Simulation summary

compound & symmetry & case & theory & remark & result \\
\hline
rutile GeO$_2$ & P4$_2$/mnm & point defect P$_{\mathrm{Ge}}$, charge +1 & HSE06 & - & minimum principal value of the onsite force-constant tensor Φ$_{ii}$ of the phosphorus atom 22.4 eV/Å²; intermediate principal value of the onsite force-constant tensor Φ$_{ii}$ of the phosphorus atom 33.2 eV/Å²; on-site IFC of P (stiffest axis) 41.8 eV/Å² \\
polar orthorhombic (Pca21) HfO2 with Y on 12.5% of the cation sites and Nb on 12.5% of the cation sites & - & stress-free, one quasi-random Hf24Y4Nb4O64 cell, single domain, axis 1 the long one and 3 along the polarization as counted from fluorite & r2SCAN+rVV10 & not checked against measurements & piezoelectric strain coefficient d$_{33}$ -2.6 pm/V; piezoelectric strain coefficient d$_{31}$ -4.1 pm/V; piezoelectric strain coefficient d$_{32}$ -2.1 pm/V; piezoelectric strain coefficient d$_{15}$ -3.3 pm/V; piezoelectric strain coefficient d$_{24}$ 8.5 pm/V; effective d33,f of a film clamped by its substrate, along c -4.41 pm/V \\